First-principles data

## Li2CaTa2O7 in I4/mmm
r²SCAN, averaged at 300 K results
average hole effective mass: 2.89 m₀